compound  symmetry  system  method  remark  result
Cd4Hg4Te3SSe4  R3m  -  GGA-PBE  -  formation energy per atom -0.35 eV atom⁻¹
cubic Co3O4  -  neutral cobalt vacancy (6-fold site), Co-rich case, periodic cell with 28 atoms  MS2  doubtful: it includes the strain energy of another functional's geometry  formation energy E_f 5.46 eV
Pb3ZrTi2O9  Cmm2, orthorhombic  neutral titanium vacancy, relative to the pure elements, supercell of 30 atoms  GGA-PBEsol  -  formation energy E_f 13.11 eV
TaNbV2P4  Cm, monoclinic  -  GGA-PBEsol  -  cell volume per atom 14.3 A^3/atom